HLE17 gives monoclinic Re2Nb2S7Te [Pm, monoclinic] (uniaxial strain ∥ [010]: +1%) (remark: doubtful: the gap is so narrow that the bands may be inverted) a direction-averaged hole mass m_h (harmonic mean) of 1.633 m_0. HSE gives monoclinic cesium hydrosulfide (CsHS) [P2_1/m, monoclinic] (remark: doubtful) a direction-averaged hole mass m_h (harmonic mean) of 1.315 m_0.